DFT results

ZrO2 (Pca2₁) doped with Ti at 6.25% of the cation sublattice, Zr30Ti2O64 SQS (one configuration), (111) film strained biaxially by -2%, collective polarization reversal, anions crossing the cation planes, Pbcm-mediated
functional: LDA
remark: the same calculation in r2SCAN+rVV10 missed its lab check; real films switch at far lower fields
intrinsic coercive field from the maximum slope of the switching path, forward: 13.4 MV/cm
Ec,int from the path's maximum slope, backward direction: 13.0 MV/cm

diamond cubic Si (Fd-3m), interstitial Sc, charge +1, spin 1, about C3v symmetry, nucleus: Si with 4 Si at 2.31 to 2.44 Å and 1 Sc at 2.55 Å, 2.55 Å from the atom with the most spin
functional: HSE06
remark: the ground state is unsure; the isotropic part lacks core polarization
Si-29 contact hyperfine constant: 6.09 MHz
b(²⁹Si) (A∥ = a + 2b): 0.17 MHz

low-density non-crystalline InGaZnO4 (mass density 5.53 g/cm³), Ga atom (bonded to 4 O; to 5 O without the defect; 2.55 Å from the defect) at an O vacancy holding one H (charge +1; as H on metal; the missing O was bonded to 1 In, 2 Ga and 1 Zn; nearest metals Ga at 1.7 Å, In at 2.5 Å, Ga at 2.6 Å, Zn at 2.7 Å and Ga at 3.4 Å)
functional: r²SCAN
remark: not checked against measurements; a learned potential made the glass; without the cell's charged background, about 0.2 eV higher per unit of positive charge; with the core hole its sign may differ
initial-state Ga 1s binding energy relative to the average for gallium in the defect-free film: -0.72 eV
ΔEB(Ga 1s, initial state) with respect to the same site in the defect-free cell: -0.65 eV

oxygen vacancy near the a-Al2O3/a-In3GaZn2O8 interface, 0.4 Å into the amorphous In3GaZn2O8 from interface 1, total charge 0, reaction: the O vacancy + H2 → 2 H on its cations
functional: r2SCAN+rVV10
remark: one path at one site in one model; not checked against measurements
forward reaction barrier: 0.73 eV
reverse activation energy: 1.26 eV
reaction energy, ΔE: -0.53 eV

a free-standing (01-12) film of 8 cation layers cut from α (corundum, R-3c) Al2O3, indexed on a 4.8 × 4.8 × 13.0 Å cell, with 2 H2O taken up on each face per 24 Å² cell
functional: r2SCAN+rVV10
remark: not checked against measurements
expansion (+) or contraction (−) of the 1–2 cation layer spacing relative to bulk (numbering starts at the outermost layer, both faces averaged): 3.8 %
expansion (+) or contraction (−) of the 2–3 cation layer spacing relative to bulk (numbering starts at the outermost layer, both faces averaged): -0.5 %
expansion (+) or contraction (−) of the 3–4 cation layer spacing relative to bulk (numbering starts at the outermost layer, both faces averaged): 0.3 %
expansion (+) or contraction (−) of the 4–5 cation layer spacing relative to bulk (numbering starts at the outermost layer, both faces averaged): -0.1 %

wurtzite AlN with B on 16.7% of the cation sites, with the dopants filling whole columns along c, stress-free, Al40B8N48 cell, uniform polarization reversal through the layered hexagonal structure
functional: r2SCAN+rVV10
saddle-point volume per cation site: 18.35 Å3
transition-state c/a ratio: 1.366
calculated bandgap energy (at the transition state): 2.9 eV

amorphous In-Zn oxide (In:Zn = 1:1), In atom (bonded to 5 O at 2.05 to 2.57 Å), defect-free, quenched sample 2
functional: LAK on r2SCAN geometries
remark: such values missed their lab check, which had only other elements; a learned potential made the glass
C_Q(¹¹⁵In): 230 MHz

self-trapped holes (a peroxide at charge +2) in amorphous In-Zn oxide (In:Zn = 2:1), charge +2, as a peroxide ion, with O bonded to In at 2.18 Å, In at 2.30 Å, In at 2.48 Å, and O bonded to In at 2.25 Å, In at 2.29 Å
functional: r²SCAN
remark: a learned potential made the glass; the holes would rather be in the valence band
internuclear separation of the bonded O–O pair: 1.494 Å
highest local vibrational mode frequency of the defect (harmonic, frozen host): 827 cm⁻¹
average net Bader charge on that O: -0.71 e

Pca2₁ ZrO2 with 3.12% La on cation sites and 1.56% F on anion sites, relaxed lattice parameters and positions (zero stress), one Zr31LaO63F SQS, no configurational averaging
functional: r2SCAN+rVV10
effective coordination of La atoms: 7.0
mean interatomic distance from La to its bonded neighbors: 2.362 Å
effective coordination of Zr atoms: 6.7
mean interatomic distance from Zr to its bonded neighbors: 2.148 Å
effective coordination of O atoms: 3.4
mean interatomic distance from O to its bonded neighbors: 2.149 Å

O2Zr (No. 137), tetragonal structure, in shear on (010) along [100], other stresses relaxed
functional: r²SCAN
remark: past the first instability in r2SCAN
effective elastic constant of the slowest sound wave at shear strain γ = 10.5%: -34.1 GPa
effective elastic constant of the slowest sound wave at shear strain γ = 17.5%: -5018.3 GPa

aqueous etch step in which water, assisted by NH3, cleaves the Si-Si bond of the Si cluster model Si(SiH3)F2-SiH3, 3 additional explicit water molecules, 1 M etchant, associative mechanism
functional: LC-ωPBE-D3(BJ)/SMD//B3LYP-D4
remark: this method missed its lab check
ΔG‡ at 25 °C (maximum rise in G from the reactants or any prior minimum): 61.7 kJ/mol
log10(k_Eyring/s⁻¹) per bond at 25 °C with 1 mol/L etchant: 2.0

clean (100)-oriented TiN surface, reaction Ru(tmm)(CO)3 → C7H5O3Ru* + H* (by C-H scission, with the H going to the surface's N; Ru(tmm)(CO)3 = tricarbonyl(trimethylenemethane)ruthenium), supercell area of 1.16 nm²
functional: r2SCAN+rVV10
remark: this method missed its lab check on barriers
activation barrier relative to the adsorbed state: 1.92 eV
transition-state level, with the zero of energy at the separated reactants: 0.39 eV